Calculated properties

At the PET-MAD (a learned potential) level, a Σ3(112) Mo grain boundary co-doped with C at interstitial position 1 and S on the large-volume Mo site (3-fold cell) shows an E$_{seg}$ per defect of -0.834 eV, an E$_{GB}$ of -0.146 J m⁻² and a grain-boundary free volume of 0.577 Å.
At the r2SCAN (VASP, relaxed) level, substitutional C on Si site 2 (2 Ti, 1 Ge and 2 Si neighbors) in the amorphous Ti$_{0.33}$(Si,Ge)0.67 contact layer on Si$_{0.5}$Ge$_{0.5}$ (sample 2) shows an energy change on segregation from the bulk of -0.611 eV, a change in n-type Schottky barrier height of -0.0758 eV and a volume change on adding the dopant of -13.5 Å³.
According to a tunnelling model on r2SCAN (VASP, relaxed), substitutional As on Si site 1 (3 Ge and 1 Si neighbours) in plane 2 of the a-Ti$_{0.50}$(Si,Ge)0.50/Si$_{0.5}$Ge$_{0.5}$ contact (wide sample 1) has a log₁₀(ρ$_c$ in Ω·cm²) of -9.06.
According to r2SCAN (VASP, relaxed), a-Ti$_{0.33}$(Si,Ge)0.67/Si$_{0.5}$Ge$_{0.5}$ (contact sample 4, dopant: P on Ge, plane 3, site 3, NN: 3 Ge, 1 Si) has an energy change on segregation from the bulk of -0.219 eV, a change in n-type Schottky barrier height of -0.320 eV and a volume change on adding the dopant of -2.48 Å³.
At the MP2 (Psi4) level, the insertion of AlI into the H$_3$Sn–Cl bond shows a well depth of the reactant complex of 24.80 kJ/mol, an E(TS) − E(separated reactants) for insertion of 14.92 kJ/mol and an energy change of the reaction of -185.64 kJ/mol.
According to HSE06 (CP2K, on a learned potential's structure), Ge hopping along Si¹⁺-O-C(for Si²⁺) at a Si(110)/SiO2 interface, model A (across 10: Si-O-Si 139°) has a total-energy change for the migration step of -1.46 eV and a migration barrier of 1.49 eV.
At the r2SCAN (VASP, relaxed) level, the As dopant occupying Si site 4 in plane 2 of an amorphous Ti$_{0.62}$Si$_{0.38}$ contact to Si (1 Ti and 4 Si nearest neighbors, sample 2) shows an energy change on segregation from the bulk of -0.453 eV, a change in n-type Schottky barrier height of -0.0435 eV and a volume change on adding the dopant of 7.68 Å³.
At the PET-MAD (a learned potential) level, the monolayer Rh/W(110) surface with adsorbed oxygen shows an oxygen adsorption energy (θ = 1/4 ML) of -2.64 eV, an E$_{ads}$(O) from 1/4 to 1/2 ML of -2.07 eV, a differential O chemisorption energy (1/2 → 1 ML) of -1.41 eV and a wavenumber of the perpendicular mode of adsorbed O at 1/4 ML of 404 cm⁻¹.